DFT results

At the HISS level, a Ga_Si center in alpha-quartz SiO2 (net spin 1 μB at charge 0 and 0 μB at charge -1) (remark: such values missed their lab check) shows a vertical photoluminescence energy for electron capture at charge 0 of 5.10 eV, a vertical optical ionization energy, electron to the conduction band, initial charge state -1 of 8.37 eV, a vertical emission energy for recombination of a valence band hole with the defect in charge state -1 of 0.61 eV and a vertical photoionization energy for hole emission from charge state 0 of 3.87 eV.

At the r²SCAN+rVV10 level, bis(ethylcyclopentadienyl)ruthenium adsorbed on a full inhibitor layer of ethanol (bound by EtOH + OH* → C2H5O* + H2O; 4.7 per nm²), less one molecule per cell, on a-Ta2O5 (4.7 OH/nm²) (1.27 nm² cell) (remark: one patch of a glass that a learned potential made; the slab has a lower form) shows a d_min(H_molecule–O_inhibitor) of 2.22 Å, a Ru height of the precursor above the pristine layer's top heavy atom of 1.0 Å and a net QTAIM (Bader) charge of the adsorbed species of 0.02 e.

According to r²SCAN ΔSCF on r²SCAN+rVV10 geometries, an O atom (in a molecule with no bond to the surface; bonded to H and C; accepting an H bond from O, donating an H bond to O) of intact adsorbed EtOH on (OH + H)/Si(100)-(2×1) (one pair per dimer, all OH on one side of the row) (coverage 0.85 per nm²) (remark: not checked against measurements) has a core-level O 1s binding-energy shift (relative to O bonded to H and C in gaseous EtOH) of -1.63 eV, an initial-state part of the O 1s shift (relative to O bonded to H and C in gaseous EtOH) of 0.25 eV and a final-state (screening) part of the O 1s shift (relative to O bonded to H and C in gaseous EtOH) of -1.88 eV.

According to LDA on r²SCAN+rVV10 geometries, a polar o-phase (Pca21) Hf0.5Zr0.5O2 (001) film with 6 layers of metal ions and vacuum on both sides (polar axis c, Hf and Zr in alternate planes, with 1 H2O taken up on each face per 26 Å² cell, faces named by its polarization as cut) (remark: not checked against measurements; the film left that phase as it relaxed, and what it became depends on the search) has a surface excess energy per unit area relative to the parent crystal and gaseous H2O at 0 K, averaged over both sides of 0.530 J m-2 and an E_rel w.r.t. monoclinic P21/c bulk and H2O(g) at 0 K of 189.6 meV per cation.

At the r²SCAN level, the (Ti_Si–H_i) defect complex in β-Si3N4 (P63/m) (charge -2, Cs symmetry, local vibrational mode: the 7th highest of 7, mostly of atoms other than the defect's H, in a phonon gap) (remark: its lab check passed, but had no case like this) shows a harmonic vibrational wavenumber of 780 cm⁻¹.

At the transition-state theory on rev-vdW-DF2//r²SCAN+rVV10 level, (cyclopentadienyl)tris(dimethylamido)hafnium adsorbed on a full inhibitor layer of trimethoxy(phenyl)silane (bound by SiPh(OMe)3 → SiC9H13O3* + ½ H2; 1.3 per nm²), less one molecule per cell, on clean (110) facet of W (1.48 nm² cell) (remark: not checked against measurements; with estimated vibrations) shows an Arrhenius E_des for intact molecular desorption at 250 °C of 1.49 eV, a log10 k_des (k_des in s⁻¹) for desorption of the intact molecule at 150 °C of 6.2, a log10 k_des (k_des in s⁻¹) for desorption of the intact molecule at 250 °C of 9.7 and a log10 k_des (k_des in s⁻¹) for desorption of the intact molecule at 350 °C of 11.9.

According to PW6B95-D3(BJ)//ωB97X-D3(BJ) (ωB97X-V for some structures), a ligand-exchange intermediate for MoBr4(g) + BH3(g) → MoHBr3(g) + BH2Br(g) (triplet, with both the old and the new bonds) (remark: not checked against measurements) has an enthalpy relative to the separated reactants at 298 K of -80.0 kJ/mol.

At the non-spin-polarized r²SCAN+rVV10//rev-vdW-DF2 in VASP level, the reaction CH3CHCH2* → CH2CHCH2* + H* on MnP-type RhSi(011) (remark: the same calculation in rev-vdW-DF2 missed its lab check; these minima needn't be the lowest) shows a forward reaction barrier relative to the local minimum directly before the TS of 0.205 eV and a reverse activation energy relative to the adjacent product-side local minimum of 0.395 eV.

At the ωB97M(2)//PBE0-D3(BJ) level, the gas-phase reaction C2H6 → C2H5 + H (remark: not checked against measurements) shows an enthalpy change for the reaction at 298 K of 424.7 kJ/mol.

At the HSE06 (partly with r²SCAN force constants) + T-matrix and Boltzmann transport level, a Pt_C center in diamond (C) (charge +1, 1 unpaired electron, no free-carrier scattering, 1e20 defects/cm³) (remark: the same calculation in r2SCAN missed its lab check on dopants that give free carriers; leaves out scattering by the defect's spin or reorientation; rough, as its electronic state depends on the k-points; the force constants are rough) shows a lattice thermal conductivity κ_L at room temperature for a boundary mean free path of 20 nm of 61.3 W/mK, a lattice thermal conductivity κ_L at room temperature for a boundary mean free path of 100 nm of 155 W/mK and a lattice thermal conductivity κ_L at room temperature for a boundary mean free path of 1000 nm of 261 W/mK.

At the LAK on r²SCAN geometries level, a Ga atom (bonded to 4 O at 1.81 to 1.87 Å) in amorphous InGaZnO4 of low density (5.24 g/cm³) (defect-free, quenched sample 7) (remark: such values missed their lab check; a learned potential made the glass) shows a nuclear quadrupole coupling constant C_Q of ⁷¹Ga of -17.0 MHz.

According to LAK on r²SCAN geometries, an O atom (bonded to 3 In and 1 Zn at 2.11 to 2.23 Å) in amorphous In-Ga-Zn oxide (In:Ga:Zn = 3:1:1) (defect-free, quenched sample 4) (remark: such values missed their lab check; a learned potential made the glass) has a ¹⁷O quadrupolar coupling constant C_Q of 2.30 MHz.

According to r²SCAN, an O atom (of a hydroxyl; neighbours In at 2.09 Å (which has 5 O), In at 2.17 Å (6 O); H at 0.980 Å; 0.98 Å from the defect) at interstitial H (charge +1; as a hydroxyl; nearest metals Zn at 2.3 Å, In at 2.6 Å, In at 2.8 Å, In at 2.9 Å and Zn at 3.2 Å) in amorphous InZnO_x (In/Zn = 1/2) (remark: such values missed their lab check; a learned potential made the glass; the sign means little, as η is near 1) has a ¹⁷O quadrupolar coupling constant C_Q of 6.27 MHz and a quadrupolar asymmetry of 0.79.

According to r²SCAN on HSE06 geometries, the (Vac_Ga–Vac_O) defect complex in monoclinic Ga2O3 (charge 0, spin 1/2, on the Ga site with 4 O at a mean 1.84 Å and the O site with 3 Ga at a mean 1.91 Å, about Cs symmetry) has a summed spin population Σρ(Ga) of -0.02 electrons and a summed spin population Σρ(O) of 1.02 electrons.

At the r²SCAN level, an In atom (bonded to 6 O; 3.39 Å from the defect) at an O vacancy (charge +2; the missing O was bonded to 1 In and 3 Zn; nearest metals Zn at 2.3 Å, Zn at 2.3 Å, Zn at 2.5 Å, In at 2.5 Å and Zn at 3.0 Å) in amorphous In-Zn oxide (In:Zn = 1:1) (remark: not checked against measurements; a learned potential made the glass; without the cell's charged background, about 0.2 eV higher per unit of positive charge; with the core hole its sign may differ) shows an initial-state contribution to the In 1s binding energy shift from the average over In atoms in the defect-free film of 0.00 eV and an initial-state contribution to the In 1s binding energy shift, referenced to the same atom with no defect present of 0.20 eV.

At the r²SCAN with HSE06 band edges level, Au on Si's site in 3C-SiC (F-43m) (in the growth that favours it most, with chemical potentials relative to the elements of 0 eV for Au and -0.59 eV for Si) (remark: not checked against measurements) shows an E_form at the VBM (q = +1) of 5.05 eV, an E_form at the VBM (q = 0) of 5.87 eV, an E_form at the VBM (q = -1) of 7.72 eV, an E_form at the VBM (q = -2) of 10.08 eV and a midgap formation energy of 5.87 eV.

According to LAK on r²SCAN geometries, an O atom (bonded to 1 In, 1 Ga and 1 Zn; 3.83 Å from the defect) at interstitial H (charge +1; as a hydroxyl; nearest metals Ga at 2.4 Å, Zn at 2.6 Å, In at 2.6 Å, Ga at 3.1 Å and Ga at 3.5 Å) in amorphous oxide with a metal composition of In:Ga:Zn = 1:1:4 (remark: such values missed their lab check; a learned potential made the glass) has a ¹⁷O quadrupolar coupling constant C_Q of 4.42 MHz.

At the RPA+rSE@PBEsol//r²SCAN+rVV10 level, MoOCl4 adsorbed on hydroxylated anatase TiO2(001), with 4.7 terminal OH per nm² (coverage 0.78 per nm², intact) (remark: not checked against measurements; the real surface's reconstruction is left out) shows an E_slab+ads − E_slab − E_ads,free of -1.25 eV.

At the r²SCAN+rVV10 level, a full inhibitor layer of aniline (bound by aniline → C6H6N* + ½ H2) on Ru(0001)-(2×2)-O (0.25 ML, hcp sites) (1.76 nm² cell, 4.0 molecules per nm²) (remark: this method missed its lab check on layers' densities and losses) shows a mean reaction energy per molecule of -1.17 eV and a reaction energy for reinstating the most weakly bound molecule in the layer of -1.15 eV.

According to r²SCAN-D4//ωB97X-D3(BJ), gaseous Sc(MeCp) (name: (methylcyclopentadienyl)scandium) (remark: the singlet is spin-contaminated, so the true gap is probably about twice this) has a ΔE(triplet → singlet) excluding zero-point energy of 0.19 eV.

At the r²SCAN-D4//ωB97X-D3(BJ) level, the gas-phase dissociative electron attachment e⁻ + tBuCHO → (CH3)3CCO⁻ + H (parent molecule: 2,2-dimethylpropanal) (remark: not checked against measurements) shows a 0 K thermochemical threshold energy of 3.27 eV.

According to optB88-vdW//rev-vdW-DF2, the reaction SiH2Br* → SiHBr* + H* on Si-terminated Mo3Si(110) (remark: the same calculation in rev-vdW-DF2 missed its lab check) has an activation energy (E_a) relative to the adsorbed reactant state of 0.41 eV.

At the r²SCAN+rVV10//rev-vdW-DF2 level, the dissociation of adsorbed SiCl2F2 into adsorbed SiClF2 and adsorbed Cl on the Ru/Si-terminated (110) surface of CsCl-type RuSi (remark: the same calculation in rev-vdW-DF2 missed its lab check) shows an activation energy (E_a) relative to the adsorbed reactant state of 0.67 eV and a TS energy vs. gas-phase reactant of 0.25 eV.

At the r²SCAN ΔSCF on r²SCAN+rVV10 geometries level, a C atom (bonded to 3 H and C; C-C 1.50 Å) of intact adsorbed acetylacetone (enol) on uncovered (111) face of rhodium (coverage 1.01 per nm²) (remark: not checked against measurements) shows a core-level C 1s binding-energy shift (relative to C bonded to 3 H and C in gaseous Hacac, 1.49 Å from its heavy neighbour, after adding the adsorbate-free surface's work function) of -1.56 eV, an initial-state part of the C 1s shift (relative to C bonded to 3 H and C in gaseous Hacac, 1.49 Å from its heavy neighbour, after adding the adsorbate-free surface's work function) of 0.88 eV and a final-state (screening) part of the C 1s shift (relative to C bonded to 3 H and C in gaseous Hacac, 1.49 Å from its heavy neighbour, after adding the adsorbate-free surface's work function) of -2.44 eV.

At the RPBE//rev-vdW-DF2 level, the surface reaction Ni(CH2CHCH2)2_ads → Ni(CH2CHCH2)_ads + CH2CHCH2_ads at the Al/Ni-terminated (110) surface of NiAl (remark: this method puts whole depositions too far uphill) shows a reaction energy at infinite separation of the adsorbed species of -0.67 eV.

According to r²SCAN+rVV10, the reaction Sc(acac)2* + F* + Hacac(g) → Sc(acac)3* + HF(g) at a top Sc atom (originally bonded to 6 F) on ScF3(100) (6-fold coordinated site) (1.62 nm² cell) (remark: not checked against measurements; a state may be metastable; crowded by its periodic images) has a ΔE_rxn for the ligand-uptake step of 1.04 eV.

According to r²SCAN + one-dimensional multiphonon theory with HSE06 coupling, Na on Hf's site in monoclinic HfO2 (P21/c) (net spin 3 μB at charge +2 and 2 μB at charge +1) (remark: the spin is unsure; the same atoms are lower as another defect; one charge would lose its carrier to a band; the host also self-traps holes; from an extrapolated curve; such values missed their lab check badly, and real capture can be far faster) has a direct multiphonon hole capture cross-section at room temperature, charge state +1 of 3.4e-22 cm².

At the r²SCAN+rVV10 level, a substrate-free alpha-Al2O3 film (R-3c corundum) with (11-20) orientation and 6 layers of cations (indexed on a 4.8 × 4.8 × 13.0 Å cell, with 1 H2O taken up on each face per 36 Å² cell) (remark: not checked against measurements) shows a ⟨q_Bader⟩ of cations in cation layer 1 (surface layer = 1, average of both faces) of 2.51 e, a ⟨q_Bader⟩ of cations in cation layer 2 (surface layer = 1, average of both faces) of 2.52 e and a ⟨q_Bader⟩ of cations in cation layer 3 (surface layer = 1, average of both faces) of 2.52 e.

At the r²SCAN+rVV10 level, Sc substituting for Al paired with O substituting for N at the 180° domain wall on (21-30) in wurtzite AlN (an IDB* with a kink every 2½ cells, whose step moves those kinks, charge +1, defect at (0.333, 0.667, 0) and (0.333, 0.667, 0.5) of the non-polar parent's cell, one defect per 82 Å² of wall) shows a shortest bond distance around O in the more stable domain of 1.92 Å and a QTAIM (Bader) net charge of O in its favored domain of -1.72 e.

At the r²SCAN-D4/SMD//B3LYP-D4 level, HF-induced Si–Si bond scission in the silicon model cluster Si(OH)3–SiH3 in the aqueous phase (6 further explicit waters, etchant at 1 mol/L, associative path) (remark: this method missed its lab check) shows an activation free energy at 25 °C (largest rise from the reactants or any earlier minimum) of 68.4 kJ/mol and a log10 of the pseudo-first-order Eyring rate constant per bond in s⁻¹ at 25 °C and 1 mol/L etchant of 0.8.

According to HSE, near-interfacial V_O in model 2 of an amorphous SiO2/InGaZnO4 bilayer, both layers amorphous (0.5 Å into the amorphous InGaZnO4 from interface 2, at a site bonded to 2 In + 1 Si) (remark: one site in one model; one charge is only metastable; the defect moves or rebonds away from this site; not converged with the cell's size; a lower structure may be missing; this method missed its lab check) has a thermodynamic transition level ε(+2/+1) relative to the valence band maximum of amorphous InGaZnO4 of 4.51 eV, a depth of the (+2/+1) defect level below the conduction band edge of amorphous InGaZnO4 of -1.89 eV, a thermodynamic transition level ε(+2/+1) relative to the valence band maximum of amorphous SiO2 of 5.24 eV and a depth of the (+2/+1) defect level below the conduction band edge of amorphous SiO2 of 2.23 eV.

According to r²SCAN on r²SCAN+rVV10 geometries, a Cl atom (no bond to the surface; accepting 5 H bonds from N) of reacted HCl (split into Cl (with no bond to the surface) and H (on N)) on AlN(10-10) with coadsorbed NH2 and H, one on each first-layer Al and N atom, respectively (coverage 1.08 per nm²) (remark: other products may be lower) has an atoms-in-molecules (AIM) charge on Cl in the ground state of -0.78 e, a final-state partial charge on Cl from Bader analysis, including the charge of the core hole of 0.02 e and a Bader electrons gained by the adsorbate upon core-hole creation (overestimates the charge transfer) of 0.20.